First-principles data

Crystal & Theory & Theoretical width of the largest electronic gap close to E$_{F}$ [eV] & Theoretical occupied-unoccupied gap [eV] & expt. \\
\hline
andalusite (Al$_{2}$SiO$_{5}$) & DD-r²SCANH & 9.134 & 9.134 & band gap 9.2 eV (andalusite, 300 K, normal-incidence specular reflectance) \\